{"compound": "Li3Ga3As4O12", "space_group": "I-43d, no. 220", "method": "DFT (r2SCAN)", "magnetic moment per atom [μ_B/atom]": 0.0}